1. nitrogen on the oxygen site near the interface of a-HfO<sub>2</sub> on a-InGa<sub>3</sub>Zn<sub>2</sub>O<sub>8</sub>, 1.5 Å from interface 1 in a-InGa<sub>3</sub>Zn<sub>2</sub>O<sub>8</sub>, coordinated by 2 Ga and 1 Hf: r2SCAN (remark: one site in one model; one charge is only metastable; the glass itself may hold the carrier; a nearby site is lower; a lower state of another sort isn't counted; includes a wider rearrangement of the stack; not converged with the cell's size; an unsure charge correction; the same calculation in HSE06 missed its lab check) transition level above valence band of amorphous InGa3Zn2O8 (+3/+2) 1.91 eV